First-principles data

Compound & Case & Functional & Remark & ¹³C Fermi contact term a [MHz] & Dipolar part of the ¹³C hyperfine interaction, (A∥ − A_iso)/2 [MHz] & Local spin population from Voronoi analysis [electrons] & s-orbital spin population in the atom's PAW sphere [electrons] & Local p-channel spin population (PAW-sphere projection) [electrons] \\
\hline
4H-SiC & Ga_Si-Ti_Si pair, 4H polytype, charge 0, spin 1/2, on the hexagonal site of Si and the quasi-cubic site of Si, about Cs symmetry, nucleus: C with 4 Si at 1.87 to 1.89 Å, 2.99 Å from the atom with the most spin, mean of 2 alike & hybrid DFT (HSE06) & probably depends on the cell's size & 2.27 & 3.02 & 0.026 & 0.001 & 0.017 \\